GLLB-SC gives monoclinic Sr₂CaPbS₄ [P2/m] a hole conductivity effective mass (directional harmonic mean) of 0.703 m₀. DFT (r2SCAN) gives orthorhombic TlInS [Cmcm] (biaxially strained by -2.4% in the (001) plane) a cell volume per atom of 27.2 Å³/atom.